Computed values

ωB97M-V/SMD//B3LYP-D4 predicts that the second transition state in the aqueous cleavage of the Si-P bond of SiF3-PH2 (a cluster model of phosphorus-doped silicon) by OH⁻ (3 further explicit waters, etchant at 1 mol/L, associative path; at this point: Si-P breaks) has a Si–P(leaving group) Wiberg bond index of 0.12, a partial charge on the central Si from IAO population analysis of 2.08 e and a charge of the departing P atom in the intrinsic atomic orbital basis of -0.68 e.